| crystal | space group | functional | shear modulus [GPa] | Young's modulus [GPa] |
|---|---|---|---|---|
| Cu2AlBSe4 | No. 82 | r2SCAN | 40 | 104 |
| dolomite-type SrSn(BO3)2 | R-3 | r2SCAN | 53 | 138 |